DFT results

Experimentally, Mg3(PO4)2 (farringtonite, P21/c) has a refractive index of 1.559 (at 589 nm, greatest principal value).
Q: What does r2SCAN shifted to the HSE06 gap give for triclinic Mg3(PO4)2 in P-1?
A: The long-wavelength index of refraction is 1.60, the electronic contribution to the dielectric constant is 2.55, the real refractive index (589 nm) is 1.61, the long-wavelength refractive-index anisotropy is 0.011, the 589 nm birefringence is 0.011 and the Abbe number V_d is 87.

When PbTiO3 (P4mm) is measured, the refractive index is 2.75 (tetragonal, at 589 nm) and the electronic permittivity is 6.25.
Q: What does r2SCAN shifted to the HSE06 gap give for tetragonal PbTiO3 in P4mm?
A: The long-wavelength index of refraction is 2.37, the electronic contribution to the dielectric constant is 5.61, the real refractive index (589 nm) is 2.46, the long-wavelength refractive-index anisotropy is 0.023, the 589 nm birefringence is 0.014 and the Abbe number V_d is 21.

Task: estimate the r2SCAN+U+rVV10 shifted to the HSE06 gap result for tetragonal Cs2WOCl5 in I4mm.
Answer: long-wavelength index of refraction 1.86, electronic contribution to the dielectric constant 3.45, real refractive index (589 nm) 1.91, long-wavelength refractive-index anisotropy 0.026, 589 nm birefringence 0.027 and Abbe number V_d 19

Task: estimate the r2SCAN+rVV10 shifted to the HSE06 gap result for monoclinic Bi2AlS4Br in C2/m.
Answer: long-wavelength index of refraction 2.89, electronic contribution to the dielectric constant 8.34, real refractive index (589 nm) 3.17, long-wavelength refractive-index anisotropy 0.221, 589 nm birefringence 0.266 and photon energy hν at the 1 per micron onset of direct absorption 2.75 eV

Task: estimate the r2SCAN+rVV10 shifted to the HSE06 gap result for monoclinic LaBi5O9 in Cm.
Answer: long-wavelength index of refraction 2.43, electronic contribution to the dielectric constant 5.90, real refractive index (589 nm) 2.59, long-wavelength refractive-index anisotropy 0.068, 589 nm birefringence 0.076 and photon energy hν at the 1 per micron onset of direct absorption 2.41 eV

Task: estimate the r2SCAN+rVV10 shifted to the HSE06 gap result for monoclinic Cs3NpCl6 in C2/m.
Answer: long-wavelength index of refraction 1.60, electronic contribution to the dielectric constant 2.56, real refractive index (589 nm) 1.62, long-wavelength refractive-index anisotropy 0.016, 589 nm birefringence 0.019 and Abbe number V_d 45

Task: estimate the r2SCAN shifted to the HSE06 gap result for trigonal Cs2MnGaH6 in P-3m1.
Answer: long-wavelength index of refraction 1.96, electronic contribution to the dielectric constant 3.84, real refractive index (589 nm) 2.04, long-wavelength refractive-index anisotropy 0.237, 589 nm birefringence 0.289 and Abbe number V_d 15

In the lab, Gd2O3 (C2/m) shows a refractive index of 2.04 (B, at 589 nm). In the lab, Gd2O3 (Ia-3) shows an electronic permittivity of 4.41 (square of refractive index).
Task: estimate the r2SCAN shifted to the HSE06 gap result for monoclinic Gd2O3.
Answer: long-wavelength index of refraction 2.02, electronic contribution to the dielectric constant 4.08, real refractive index (589 nm) 2.05, long-wavelength refractive-index anisotropy 0.040, 589 nm birefringence 0.042 and Abbe number V_d 42

Task: estimate the r2SCAN shifted to the HSE06 gap result for cubic V4SiTe4S4 in F-43m.
Answer: long-wavelength index of refraction 3.54, electronic contribution to the dielectric constant 12.5, real refractive index (589 nm) 3.88, photon energy hν at the 1 per micron onset of direct absorption 0.97 eV, calculated absorption edge offset above E_g 0.08 eV and photon energy hν at the 10 per micron onset of direct absorption 1.11 eV

Q: What does r2SCAN+rVV10 shifted to the HSE06 gap give for tetragonal FrMg4P3 in P4/mmm?
A: The long-wavelength index of refraction is 2.51, the electronic contribution to the dielectric constant is 6.29, the real refractive index (589 nm) is 2.73, the long-wavelength refractive-index anisotropy is 0.027, the 589 nm birefringence is 0.030 and the photon energy hν at the 1 per micron onset of direct absorption is 2.91 eV.

Task: estimate the r2SCAN shifted to the HSE06 gap result for rhombohedral ordered RbIn0.5Ga0.5F3 in R-3.
Answer: long-wavelength index of refraction 1.62, electronic contribution to the dielectric constant 2.63, real refractive index (589 nm) 1.66, long-wavelength refractive-index anisotropy 0.008, 589 nm birefringence 0.013 and Abbe number V_d 24

Q: What does r2SCAN shifted to the HSE06 gap give for trigonal BaSrZnF6 in P-31c?
A: The long-wavelength index of refraction is 1.44, the electronic contribution to the dielectric constant is 2.07, the real refractive index (589 nm) is 1.44, the long-wavelength refractive-index anisotropy is 0.012, the 589 nm birefringence is 0.012 and the Abbe number V_d is 94.

Task: estimate the r2SCAN+rVV10 shifted to the HSE06 gap result for cubic ordered Mg0.75Cd0.25Te in P-43m.
Answer: long-wavelength index of refraction 2.36, electronic contribution to the dielectric constant 5.56, real refractive index (589 nm) 2.53, Abbe number V_d 9.4, photon energy hν at the 1 per micron onset of direct absorption 2.78 eV and calculated absorption edge offset above E_g 0.03 eV

Q: What does r2SCAN shifted to the HSE06 gap + SOC give for ZnAl2Te4 in Fd-3m?
A: The long-wavelength index of refraction is 3.09, the electronic contribution to the dielectric constant is 9.57, the real refractive index (589 nm) is 3.47, the photon energy hν at the 1 per micron onset of direct absorption is 1.43 eV, the calculated absorption edge offset above E_g is 0.48 eV and the photon energy hν at the 10 per micron onset of direct absorption is 2.70 eV.

Q: What does r2SCAN+rVV10 shifted to the HSE06 gap give for monoclinic CsK2Na3Cl6 in C2/m?
A: The long-wavelength index of refraction is 1.59, the electronic contribution to the dielectric constant is 2.52, the real refractive index (589 nm) is 1.60, the long-wavelength refractive-index anisotropy is 0.006, the 589 nm birefringence is 0.007 and the Abbe number V_d is 49.

Q: What does r2SCAN+rVV10 shifted to the HSE06 gap give for triclinic Ca(ClO4)2·4H2O in P-1?
A: The long-wavelength index of refraction is 1.55, the electronic contribution to the dielectric constant is 2.40, the real refractive index (589 nm) is 1.56, the long-wavelength refractive-index anisotropy is 0.019, the 589 nm birefringence is 0.018 and the Abbe number V_d is 80.

Q: What does r2SCAN+rVV10 shifted to the HSE06 gap give for Sr2ZnSb2 in Cmc21?
A: The long-wavelength index of refraction is 3.19, the electronic contribution to the dielectric constant is 10.2, the real refractive index (589 nm) is 3.89, the long-wavelength refractive-index anisotropy is 0.030, the 589 nm birefringence is 0.312 and the photon energy hν at the 1 per micron onset of direct absorption is 1.22 eV.

Task: estimate the r2SCAN+rVV10 shifted to the HSE06 gap result for orthorhombic K9BiP4S16 in P21212.
Answer: long-wavelength index of refraction 2.13, electronic contribution to the dielectric constant 4.52, real refractive index (589 nm) 2.23, long-wavelength refractive-index anisotropy 0.076, 589 nm birefringence 0.101 and Abbe number V_d 13

Q: What does r2SCAN+U shifted to the HSE06 gap give for monoclinic Na2NiOsO6 in P21/c?
A: The long-wavelength index of refraction is 2.81, the electronic contribution to the dielectric constant is 7.91, the real refractive index (589 nm) is 3.59, the long-wavelength refractive-index anisotropy is 0.029, the 589 nm birefringence is 0.063 and the photon energy hν at the 1 per micron onset of direct absorption is 2.15 eV.

Q: What does r2SCAN+U shifted to the HSE06 gap give for orthorhombic BeCoSi2O6 in Ibam?
A: The long-wavelength index of refraction is 1.58, the electronic contribution to the dielectric constant is 2.51, the real refractive index (589 nm) is 1.60, the long-wavelength refractive-index anisotropy is 0.038, the 589 nm birefringence is 0.040 and the Abbe number V_d is 64.

Task: estimate the r2SCAN+rVV10 shifted to the HSE06 gap result for rhombohedral TlLuTe2 in R-3m.
Answer: long-wavelength index of refraction 2.99, electronic contribution to the dielectric constant 8.97, real refractive index (589 nm) 3.40, long-wavelength refractive-index anisotropy 0.102, 589 nm birefringence 0.107 and photon energy hν at the 1 per micron onset of direct absorption 2.61 eV

Task: estimate the r2SCAN+rVV10 shifted to the HSE06 gap result for CsBeScTe3 in Cmcm.
Answer: long-wavelength index of refraction 2.60, electronic contribution to the dielectric constant 6.77, real refractive index (589 nm) 2.98, long-wavelength refractive-index anisotropy 0.267, 589 nm birefringence 0.490 and photon energy hν at the 1 per micron onset of direct absorption 1.72 eV

Q: What does r2SCAN shifted to the HSE06 gap give for monoclinic Y2ZnTiO6 in P21/c?
A: The long-wavelength index of refraction is 2.10, the electronic contribution to the dielectric constant is 4.40, the real refractive index (589 nm) is 2.14, the long-wavelength refractive-index anisotropy is 0.048, the 589 nm birefringence is 0.053 and the Abbe number V_d is 32.

Q: What does r2SCAN+rVV10 shifted to the HSE06 gap give for monoclinic KErCl4 in C2/c?
A: The long-wavelength index of refraction is 1.63, the electronic contribution to the dielectric constant is 2.65, the real refractive index (589 nm) is 1.65, the long-wavelength refractive-index anisotropy is 0.022, the 589 nm birefringence is 0.024 and the Abbe number V_d is 43.

Q: What does r2SCAN+rVV10 shifted to the HSE06 gap give for tetragonal MgBeTe2 in P-4m2?
A: The long-wavelength index of refraction is 2.45, the electronic contribution to the dielectric constant is 5.98, the real refractive index (589 nm) is 2.59, the long-wavelength refractive-index anisotropy is 0.013, the 589 nm birefringence is 0.014 and the Abbe number V_d is 13.

Q: What does r2SCAN+U shifted to the HSE06 gap give for tetragonal Gd2NiO4 in I4/mmm?
A: The long-wavelength index of refraction is 2.16, the electronic contribution to the dielectric constant is 4.67, the real refractive index (589 nm) is 2.21, the long-wavelength refractive-index anisotropy is 0.091, the 589 nm birefringence is 0.093 and the Abbe number V_d is 30.

Task: estimate the r2SCAN+U shifted to the HSE06 gap result for trigonal MnF3 in P321.
Answer: long-wavelength index of refraction 1.76, electronic contribution to the dielectric constant 3.09, real refractive index (589 nm) 1.86, long-wavelength refractive-index anisotropy 0.061, 589 nm birefringence 0.083 and photon energy hν at the 1 per micron onset of direct absorption 2.61 eV

Q: What does r2SCAN+rVV10 shifted to the HSE06 gap give for triclinic C13H6F5N in P-1?
A: The long-wavelength index of refraction is 1.89, the electronic contribution to the dielectric constant is 3.57, the real refractive index (589 nm) is 2.03, the long-wavelength refractive-index anisotropy is 0.793, the 589 nm birefringence is 1.048 and the photon energy hν at the 1 per micron onset of direct absorption is 3.14 eV.

Q: What does r2SCAN shifted to the HSE06 gap give for orthorhombic Y2OSe2 in Pnma?
A: The long-wavelength index of refraction is 2.45, the electronic contribution to the dielectric constant is 6.03, the real refractive index (589 nm) is 2.61, the long-wavelength refractive-index anisotropy is 0.171, the 589 nm birefringence is 0.217 and the photon energy hν at the 1 per micron onset of direct absorption is 3.09 eV.

Task: estimate the r2SCAN shifted to the HSE06 gap result for Ba2YBiO6 in C2/m.
Answer: long-wavelength index of refraction 2.01, electronic contribution to the dielectric constant 4.06, real refractive index (589 nm) 2.06, long-wavelength refractive-index anisotropy 0.013, 589 nm birefringence 0.014 and Abbe number V_d 27

Q: What does r2SCAN+rVV10 shifted to the HSE06 gap give for Na3TlIn2Br6 in C2/m?
A: The long-wavelength index of refraction is 2.03, the electronic contribution to the dielectric constant is 4.12, the real refractive index (589 nm) is 2.12, the long-wavelength refractive-index anisotropy is 0.070, the 589 nm birefringence is 0.076 and the Abbe number V_d is 14.

Task: estimate the r2SCAN+rVV10 shifted to the HSE06 gap result for monoclinic TlNpSe2F in P21/m.
Answer: long-wavelength index of refraction 2.46, electronic contribution to the dielectric constant 6.03, real refractive index (589 nm) 2.78, long-wavelength refractive-index anisotropy 0.384, 589 nm birefringence 0.670 and photon energy hν at the 1 per micron onset of direct absorption 2.12 eV